Computed values

compound & system & method & remark & initial-state In 1s binding-energy shift (relative to its element's mean in the defect-free film) [eV] & initial-state In 1s binding-energy shift (relative to the same atom without the defect) [eV] \\
\hline
a-InGaZnO$_4$ at a low density of 4.75 g/cm³ & In atom (bonded to 5 O; 3.66 Å from the defect) at interstitial H (charge -1; as a hydroxyl; nearest metals Zn at 2.4 Å, In at 2.7 Å, In at 2.8 Å, Zn at 2.9 Å and In at 2.9 Å) & DFT (r2SCAN) & not checked against measurements; a learned potential made the glass; metals trap two of the electrons, and in HSE06 such forms are almost never as stable as charge +1; includes a lasting rearrangement of the glass; without the cell's charged background, about 0.2 eV higher per unit of positive charge; with the core hole its sign may differ & -0.19 & -0.45 \\
amorphous oxide with a metal composition of In:Ga:Zn = 2:2:1 & In atom (bonded to 6 O; 2.86 Å from the defect) at interstitial H (charge +1; as a hydroxyl; nearest metals In at 2.6 Å, In at 2.8 Å, In at 2.9 Å, In at 3.0 Å and Ga at 3.1 Å) & DFT (r2SCAN) & not checked against measurements; a learned potential made the glass; without the cell's charged background, about 0.2 eV higher per unit of positive charge; with the core hole its sign may differ & 0.08 & -0.04 \\